Calculated properties

According to DFT-PBEsol, Ge diffusion along the Σ7 (321)[-111] symmetric tilt grain boundary in fcc Al (remark: the same calculation in r2SCAN missed its lab check) has a migration barrier of the Ge_Al–V_Al complex in the [-111] direction of 0.53 eV, a migration barrier of the Ge_Al–V_Al complex in the [1-45] direction of 0.53 eV, an E_m(Ge_i) along [-111], interstitial or interstitialcy of 0.86 eV and an E_m(Ge_i) along [1-45], interstitial or interstitialcy of 0.86 eV.